Simulation summary

PBEsol gives hcp-Ru STGB (10-11)[1-210] with Sb solute (1 solute atom per 0.66 nm²) (remark: the same calculation in r2SCAN missed its lab check) a segregation energy from a substitutional site in bulk Ru (negative if bound) (most stable site) of -0.33 eV.